r²SCAN run on PdZn11In [C2/m] finished: interband part of Im ε(ω) at a photon energy of 0.5 eV = 143, interband part of Im ε(ω) at a photon energy of 0.75 eV = 94, interband part of Im ε(ω) at a photon energy of 1 eV = 64, interband part of Im ε(ω) at a photon energy of 1.25 eV = 51, interband part of Im ε(ω) at a photon energy of 1.5 eV = 37, interband part of Im ε(ω) at a photon energy of 2 eV = 27
r2SCAN+rVV10 run on MgSc4Se8Y [R3m] finished: interband part of Im ε(ω) at a photon energy of 0.5 eV = 2.5, interband part of Im ε(ω) at a photon energy of 0.75 eV = 2.3, interband part of Im ε(ω) at a photon energy of 1 eV = 0.76, interband part of Im ε(ω) at a photon energy of 1.25 eV = 0.67, interband part of Im ε(ω) at a photon energy of 1.5 eV = 0.36, interband part of Im ε(ω) at a photon energy of 2 eV = 0.15
r²SCAN run on Nb3S6Sr [P6_3/mcm] finished: interband part of Im ε(ω) at a photon energy of 0.5 eV = 0.24, interband part of Im ε(ω) at a photon energy of 0.75 eV = 0.00, interband part of Im ε(ω) at a photon energy of 1 eV = 0.00, interband part of Im ε(ω) at a photon energy of 1.25 eV = 0.00, interband part of Im ε(ω) at a photon energy of 1.5 eV = 0.03, interband part of Im ε(ω) at a photon energy of 2 eV = 3.2
r²SCAN run on Ba5Al5Si [P-6m2] finished: interband part of Im ε(ω) at a photon energy of 3 eV = 15, interband part of Im ε(ω) at a photon energy of 5 eV = 4.2
r²SCAN run on BaGeIrSn2 [I4mm] finished: interband part of Im ε(ω) at a photon energy of 0.5 eV = 32, interband part of Im ε(ω) at a photon energy of 0.75 eV = 28, interband part of Im ε(ω) at a photon energy of 1 eV = 35, interband part of Im ε(ω) at a photon energy of 1.25 eV = 37, interband part of Im ε(ω) at a photon energy of 1.5 eV = 25, interband part of Im ε(ω) at a photon energy of 2 eV = 16
r²SCAN run on In6LaMg [P4/mmm] finished: interband part of Im ε(ω) at a photon energy of 0.5 eV = 120, interband part of Im ε(ω) at a photon energy of 0.75 eV = 92, interband part of Im ε(ω) at a photon energy of 1 eV = 67, interband part of Im ε(ω) at a photon energy of 1.25 eV = 56, interband part of Im ε(ω) at a photon energy of 1.5 eV = 37, interband part of Im ε(ω) at a photon energy of 2 eV = 18
r²SCAN run on Ga3IrMg [P2_1/m] finished: interband part of Im ε(ω) at a photon energy of 0.5 eV = 59, interband part of Im ε(ω) at a photon energy of 0.75 eV = 46, interband part of Im ε(ω) at a photon energy of 1 eV = 44, interband part of Im ε(ω) at a photon energy of 1.25 eV = 31, interband part of Im ε(ω) at a photon energy of 1.5 eV = 32, interband part of Im ε(ω) at a photon energy of 2 eV = 22
r²SCAN run on LaNi2Zn5 [Immm] finished: interband part of Im ε(ω) at a photon energy of 3 eV = 11, interband part of Im ε(ω) at a photon energy of 5 eV = 6.1